Relaxed structures from a DFT study of SiMe3Cl adsorbed on GaN(0001), with three Cl for every four top Ga atoms

They can include metastable forms and reference structures, such as a clean host or a free molecule. Learned potentials proposed many of the starting structures, and made any amorphous part.

A slab (C3Cl10Ga48H18N48Si), relaxed in r2SCAN+rVV10 with the first 57 atoms held:
128
Lattice="11.0056 0 0 -5.5028 9.5311 0 0 0 33" pbc="T T F"
H 1.829 0.009 5
H -0.906 1.589 5
H 1.829 3.167 5
H 7.332 3.187 5
H 4.597 4.766 5
H 7.332 6.345 5
H 1.829 6.364 5
H -0.906 7.943 5
H 1.829 9.522 5
N 7.339 0.003 6.02
N 4.586 1.589 5.954
N 10.085 1.589 6.02
N 1.836 3.18 6.02
N 7.339 3.174 6.02
N -0.917 4.766 5.954
N 4.582 4.766 6.02
N -3.667 6.357 6.02
N 1.836 6.351 6.02
N -0.921 7.943 6.02
N 4.586 7.943 5.954
N -3.667 9.528 6.02
Ga 3.708 0.068 6.603
Ga 0.917 1.589 6.639
Ga 6.341 1.589 6.603
Ga 3.708 3.109 6.603
Ga -1.795 3.245 6.603
Ga 0.838 4.766 6.603
Ga 6.42 4.766 6.639
Ga -1.795 6.286 6.603
Ga 3.708 6.422 6.603
Ga 0.917 7.943 6.639
Ga 6.341 7.943 6.603
Ga 3.708 9.463 6.603
N 3.668 0 8.56
N 9.171 0 8.56
N 0.917 1.589 8.56
N 6.42 1.589 8.56
N -1.834 3.177 8.56
N 3.668 3.177 8.56
N 0.917 4.766 8.56
N 6.42 4.766 8.56
N -1.834 6.354 8.56
N 3.668 6.354 8.56
N -4.586 7.943 8.56
N 0.917 7.943 8.56
Ga 1.834 0 9.198
Ga 7.337 0 9.198
Ga -0.917 1.589 9.198
Ga 4.586 1.589 9.198
Ga 1.834 3.177 9.198
Ga 7.337 3.177 9.198
Ga -0.917 4.766 9.198
Ga 4.586 4.766 9.198
Ga -3.668 6.354 9.198
Ga 1.834 6.354 9.198
Ga -0.917 7.943 9.198
Ga 4.586 7.943 9.198
N 1.842 0 11.146
N 7.313 0.019 11.128
N 4.576 1.579 11.144
N 10.086 1.581 11.145
N 1.829 3.184 11.144
N 7.364 3.199 11.149
N 4.593 4.73 11.147
N -0.904 4.762 11.143
N 1.861 6.368 11.126
N 7.304 6.367 11.148
N -0.918 7.913 11.128
N 4.582 7.956 11.144
Ga 9.138 0.002 11.781
Ga 0.918 1.589 11.781
Ga 6.411 1.626 11.775
Ga -1.803 3.178 11.819
Ga 3.655 3.15 11.82
Ga 0.935 4.795 11.777
Ga 6.421 4.766 11.819
Ga -1.863 6.328 11.77
Ga 3.704 6.341 11.769
Ga 0.92 7.944 11.75
Ga 6.401 7.968 11.823
Ga -1.819 9.502 11.779
N 9.067 0.016 13.727
N 0.919 1.59 13.708
N 6.393 1.676 13.706
N 0.984 4.852 13.721
N -1.897 6.289 13.697
N 3.753 6.326 13.694
N 0.921 7.946 13.677
N -1.795 9.432 13.725
N 3.631 3.104 13.791
N -1.751 3.181 13.791
N 6.422 4.768 13.771
N 6.37 8.012 13.799
Ga 7.227 0.042 14.338
Ga 1.925 6.432 14.333
Ga -0.894 7.825 14.321
Ga 1.866 0.044 14.397
Ga 4.569 1.499 14.444
Ga 10.11 1.539 14.397
Ga 1.781 3.188 14.397
Ga 7.384 3.207 14.408
Ga 4.587 4.71 14.406
Ga -0.829 4.799 14.435
Ga 7.292 6.382 14.409
Ga 4.505 7.993 14.441
Cl -0.496 6.596 16.224
Cl 2.853 7.374 16.239
Cl 5.998 0.339 16.261
Cl 10.456 0.359 16.311
Cl 2.768 0.955 16.298
Cl 0.578 3.515 16.306
Cl 7.827 3.236 16.535
Cl 4.402 4.331 16.535
Cl -3.903 6.765 16.543
H -1.869 5.155 18.399
H -1.475 8.213 18.404
Cl 1.169 6.289 19.356
C -1.801 5.152 19.487
C -1.383 8.203 19.491
H -1.387 4.19 19.798
H -0.714 9.015 19.783
H -2.82 5.225 19.878
H -2.372 8.412 19.91
Si -0.761 6.562 20.106
C -0.621 6.545 21.96
H -0.219 5.594 22.314
H 0.036 7.342 22.313
H -1.603 6.688 22.418

A slab (C3Cl10Ga48H18N48Si), relaxed in r2SCAN+rVV10 with the first 57 atoms held:
128
Lattice="11.0056 0 0 -5.5028 9.5311 0 0 0 33" pbc="T T F"
H 1.829 0.009 5
H -0.906 1.589 5
H 1.829 3.167 5
H 7.332 3.187 5
H 4.597 4.766 5
H 7.332 6.345 5
H 1.829 6.364 5
H -0.906 7.943 5
H 1.829 9.522 5
N 7.339 0.003 6.02
N 4.586 1.589 5.954
N 10.085 1.589 6.02
N 1.836 3.18 6.02
N 7.339 3.174 6.02
N -0.917 4.766 5.954
N 4.582 4.766 6.02
N -3.667 6.357 6.02
N 1.836 6.351 6.02
N -0.921 7.943 6.02
N 4.586 7.943 5.954
N -3.667 9.528 6.02
Ga 3.708 0.068 6.603
Ga 0.917 1.589 6.639
Ga 6.341 1.589 6.603
Ga 3.708 3.109 6.603
Ga -1.795 3.245 6.603
Ga 0.838 4.766 6.603
Ga 6.42 4.766 6.639
Ga -1.795 6.286 6.603
Ga 3.708 6.422 6.603
Ga 0.917 7.943 6.639
Ga 6.341 7.943 6.603
Ga 3.708 9.463 6.603
N 3.668 0 8.56
N 9.171 0 8.56
N 0.917 1.589 8.56
N 6.42 1.589 8.56
N -1.834 3.177 8.56
N 3.668 3.177 8.56
N 0.917 4.766 8.56
N 6.42 4.766 8.56
N -1.834 6.354 8.56
N 3.668 6.354 8.56
N -4.586 7.943 8.56
N 0.917 7.943 8.56
Ga 1.834 0 9.198
Ga 7.337 0 9.198
Ga -0.917 1.589 9.198
Ga 4.586 1.589 9.198
Ga 1.834 3.177 9.198
Ga 7.337 3.177 9.198
Ga -0.917 4.766 9.198
Ga 4.586 4.766 9.198
Ga -3.668 6.354 9.198
Ga 1.834 6.354 9.198
Ga -0.917 7.943 9.198
Ga 4.586 7.943 9.198
N 1.842 0 11.146
N 7.313 0.019 11.129
N 4.576 1.579 11.144
N 10.086 1.581 11.145
N 1.83 3.184 11.144
N 7.364 3.199 11.149
N 4.593 4.73 11.147
N -0.904 4.762 11.143
N 1.861 6.368 11.126
N 7.304 6.367 11.148
N -0.918 7.913 11.128
N 4.582 7.956 11.144
Ga 9.138 0.002 11.782
Ga 0.918 1.589 11.781
Ga 6.411 1.626 11.776
Ga -1.803 3.178 11.82
Ga 3.655 3.15 11.819
Ga 0.935 4.794 11.778
Ga 6.421 4.766 11.819
Ga -1.863 6.328 11.769
Ga 3.705 6.341 11.769
Ga 0.92 7.944 11.751
Ga 6.402 7.968 11.822
Ga -1.819 9.502 11.779
N 9.067 0.015 13.728
N 0.919 1.59 13.708
N 6.394 1.675 13.707
N 0.983 4.851 13.721
N -1.898 6.29 13.696
N 3.753 6.326 13.694
N 0.922 7.945 13.677
N -1.794 9.432 13.725
N 3.631 3.104 13.791
N -1.75 3.182 13.792
N 6.422 4.767 13.771
N 6.371 8.011 13.798
Ga 7.227 0.041 14.34
Ga 1.926 6.431 14.334
Ga -0.894 7.825 14.322
Ga 1.867 0.044 14.397
Ga 4.569 1.499 14.444
Ga 10.11 1.539 14.398
Ga 1.781 3.188 14.397
Ga 7.385 3.206 14.409
Ga 4.587 4.71 14.406
Ga -0.83 4.8 14.434
Ga 7.291 6.382 14.408
Ga 4.506 7.993 14.441
Cl -0.499 6.59 16.224
Cl 2.852 7.37 16.24
Cl 5.999 0.336 16.262
Cl 10.457 0.356 16.31
Cl 2.768 0.954 16.297
Cl 0.583 3.512 16.308
Cl 7.828 3.235 16.536
Cl 4.403 4.327 16.535
Cl 7.097 6.761 16.542
H -1.648 8.26 18.298
H -1.823 5.163 18.4
Cl 1.071 6.581 19.421
C -1.625 8.286 19.388
C -1.803 5.21 19.489
H -2.652 8.421 19.738
H -1.045 9.159 19.695
H -2.841 5.219 19.834
H -1.33 4.298 19.86
Si -0.904 6.721 20.089
C -0.839 6.782 21.947
H -0.269 7.646 22.292
H -0.371 5.884 22.352
H -1.848 6.855 22.361

A slab (C3Cl10Ga48H18N48Si), relaxed in r2SCAN+rVV10 with the first 57 atoms held:
128
Lattice="11.0056 0 0 -5.5028 9.5311 0 0 0 33" pbc="T T F"
H 1.829 0.009 5
H -0.906 1.589 5
H 1.829 3.167 5
H 7.332 3.187 5
H 4.597 4.766 5
H 7.332 6.345 5
H 1.829 6.364 5
H -0.906 7.943 5
H 1.829 9.522 5
N 7.339 0.003 6.02
N 4.586 1.589 5.954
N 10.085 1.589 6.02
N 1.836 3.18 6.02
N 7.339 3.174 6.02
N -0.917 4.766 5.954
N 4.582 4.766 6.02
N -3.667 6.357 6.02
N 1.836 6.351 6.02
N -0.921 7.943 6.02
N 4.586 7.943 5.954
N -3.667 9.528 6.02
Ga 3.708 0.068 6.603
Ga 0.917 1.589 6.639
Ga 6.341 1.589 6.603
Ga 3.708 3.109 6.603
Ga -1.795 3.245 6.603
Ga 0.838 4.766 6.603
Ga 6.42 4.766 6.639
Ga -1.795 6.286 6.603
Ga 3.708 6.422 6.603
Ga 0.917 7.943 6.639
Ga 6.341 7.943 6.603
Ga 3.708 9.463 6.603
N 3.668 0 8.56
N 9.171 0 8.56
N 0.917 1.589 8.56
N 6.42 1.589 8.56
N -1.834 3.177 8.56
N 3.668 3.177 8.56
N 0.917 4.766 8.56
N 6.42 4.766 8.56
N -1.834 6.354 8.56
N 3.668 6.354 8.56
N -4.586 7.943 8.56
N 0.917 7.943 8.56
Ga 1.834 0 9.198
Ga 7.337 0 9.198
Ga -0.917 1.589 9.198
Ga 4.586 1.589 9.198
Ga 1.834 3.177 9.198
Ga 7.337 3.177 9.198
Ga -0.917 4.766 9.198
Ga 4.586 4.766 9.198
Ga -3.668 6.354 9.198
Ga 1.834 6.354 9.198
Ga -0.917 7.943 9.198
Ga 4.586 7.943 9.198
N 1.842 0.001 11.145
N 7.311 0.018 11.13
N 4.576 1.579 11.143
N 10.085 1.581 11.146
N 1.829 3.183 11.144
N 7.364 3.198 11.15
N 4.592 4.731 11.148
N -0.904 4.762 11.143
N 1.862 6.366 11.128
N 7.302 6.366 11.146
N -0.918 7.913 11.127
N 4.581 7.957 11.144
Ga 9.137 0.002 11.782
Ga 0.917 1.588 11.782
Ga 6.409 1.626 11.778
Ga 3.654 3.15 11.819
Ga -1.804 3.179 11.821
Ga 0.935 4.793 11.779
Ga 6.421 4.765 11.818
Ga -1.865 6.331 11.765
Ga 3.706 6.342 11.772
Ga 0.919 7.942 11.751
Ga 6.402 7.969 11.819
Ga -1.818 9.502 11.777
N 9.063 0.015 13.729
N 0.918 1.587 13.709
N 6.391 1.675 13.709
N 0.981 4.847 13.724
N -1.902 6.297 13.689
N 3.756 6.33 13.7
N 0.92 7.94 13.679
N -1.793 9.432 13.721
N 3.63 3.104 13.789
N -1.75 3.184 13.796
N 6.423 4.765 13.77
N 6.373 8.012 13.791
Ga 7.223 0.04 14.34
Ga 1.925 6.427 14.334
Ga -0.896 7.826 14.321
Ga 1.869 0.042 14.397
Ga 4.565 1.498 14.448
Ga 10.11 1.538 14.396
Ga 1.782 3.185 14.397
Ga 7.383 3.204 14.413
Ga 4.589 4.708 14.406
Ga -0.836 4.81 14.428
Ga 7.289 6.382 14.405
Ga 4.513 7.998 14.439
Cl -0.527 6.536 16.219
Cl 6.002 0.304 16.258
Cl 10.465 0.316 16.298
Cl 2.785 0.94 16.293
Cl 0.615 3.483 16.324
Cl 2.824 7.333 16.257
Cl 7.832 3.206 16.539
Cl 4.422 4.307 16.534
Cl 7.088 6.756 16.535
H -1.748 5.072 18.416
H 1.193 6.059 18.532
Cl -1.291 8.309 19.229
C -1.791 5.17 19.501
C 1.099 6.222 19.607
H -2.83 5.366 19.772
H -1.501 4.21 19.938
H 1.735 7.068 19.876
H 1.487 5.333 20.113
Si -0.668 6.52 20.109
C -0.813 6.751 21.948
H -1.843 6.971 22.235
H -0.184 7.574 22.292
H -0.502 5.844 22.473

A slab (C3Cl10Ga48H18N48Si), relaxed in r2SCAN+rVV10 with the first 57 atoms held:
128
Lattice="11.0056 0 0 -5.5028 9.5311 0 0 0 33" pbc="T T F"
H 1.829 0.009 5
H -0.906 1.589 5
H 1.829 3.167 5
H 7.332 3.187 5
H 4.597 4.766 5
H 7.332 6.345 5
H 1.829 6.364 5
H -0.906 7.943 5
H 1.829 9.522 5
N 7.339 0.003 6.02
N 4.586 1.589 5.954
N 10.085 1.589 6.02
N 1.836 3.18 6.02
N 7.339 3.174 6.02
N -0.917 4.766 5.954
N 4.582 4.766 6.02
N -3.667 6.357 6.02
N 1.836 6.351 6.02
N -0.921 7.943 6.02
N 4.586 7.943 5.954
N -3.667 9.528 6.02
Ga 3.708 0.068 6.603
Ga 0.917 1.589 6.639
Ga 6.341 1.589 6.603
Ga 3.708 3.109 6.603
Ga -1.795 3.245 6.603
Ga 0.838 4.766 6.603
Ga 6.42 4.766 6.639
Ga -1.795 6.286 6.603
Ga 3.708 6.422 6.603
Ga 0.917 7.943 6.639
Ga 6.341 7.943 6.603
Ga 3.708 9.463 6.603
N 3.668 0 8.56
N 9.171 0 8.56
N 0.917 1.589 8.56
N 6.42 1.589 8.56
N -1.834 3.177 8.56
N 3.668 3.177 8.56
N 0.917 4.766 8.56
N 6.42 4.766 8.56
N -1.834 6.354 8.56
N 3.668 6.354 8.56
N -4.586 7.943 8.56
N 0.917 7.943 8.56
Ga 1.834 0 9.198
Ga 7.337 0 9.198
Ga -0.917 1.589 9.198
Ga 4.586 1.589 9.198
Ga 1.834 3.177 9.198
Ga 7.337 3.177 9.198
Ga -0.917 4.766 9.198
Ga 4.586 4.766 9.198
Ga -3.668 6.354 9.198
Ga 1.834 6.354 9.198
Ga -0.917 7.943 9.198
Ga 4.586 7.943 9.198
N 1.844 0.002 11.144
N 7.311 0.017 11.129
N 4.576 1.579 11.144
N 10.085 1.579 11.144
N 1.828 3.185 11.145
N 7.364 3.199 11.147
N 4.59 4.732 11.148
N -0.904 4.762 11.143
N 1.862 6.368 11.13
N 7.305 6.366 11.147
N -0.919 7.911 11.129
N 4.581 7.956 11.144
Ga 9.137 0 11.78
Ga 0.917 1.588 11.78
Ga 6.412 1.626 11.772
Ga 3.654 3.15 11.82
Ga -1.803 3.178 11.818
Ga 0.934 4.796 11.781
Ga 6.419 4.764 11.815
Ga -1.862 6.327 11.773
Ga 3.706 6.343 11.776
Ga 0.917 7.942 11.755
Ga -4.602 7.969 11.815
Ga -1.817 9.501 11.78
N 9.063 0.012 13.726
N 0.917 1.587 13.706
N 6.396 1.675 13.701
N 0.98 4.854 13.726
N -1.898 6.287 13.702
N 3.758 6.333 13.707
N 0.917 7.943 13.683
N -1.79 9.432 13.726
N 3.628 3.103 13.792
N -1.751 3.179 13.788
N 6.418 4.763 13.764
N 6.377 8.014 13.783
Ga 7.224 0.04 14.335
Ga 1.926 6.431 14.337
Ga -0.897 7.822 14.339
Ga 1.871 0.042 14.391
Ga 4.573 1.5 14.44
Ga 10.109 1.537 14.393
Ga 1.777 3.186 14.394
Ga 7.385 3.206 14.406
Ga 4.587 4.709 14.41
Ga -0.835 4.795 14.449
Ga 7.286 6.379 14.394
Ga 4.519 8.001 14.442
Cl 10.441 0.309 16.296
Cl 5.992 0.359 16.258
Cl 2.743 0.922 16.307
Cl 0.557 3.497 16.294
Cl -0.568 6.613 16.262
Cl 2.794 7.333 16.263
Cl 7.84 3.256 16.528
Cl 4.399 4.295 16.537
Cl 6.993 6.753 16.518
H -2.312 7.58 18.614
H 6.752 5.049 18.772
Cl -0.984 4.567 19.271
C -2.17 7.489 19.692
C 6.929 5.051 19.848
H -1.166 7.846 19.932
H 6.831 4.025 20.208
H -2.891 8.149 20.183
H 6.144 5.65 20.319
Si -2.401 5.736 20.265
C -2.044 5.578 22.084
H -1.037 5.928 22.319
H -2.125 4.54 22.411
H -2.753 6.173 22.665
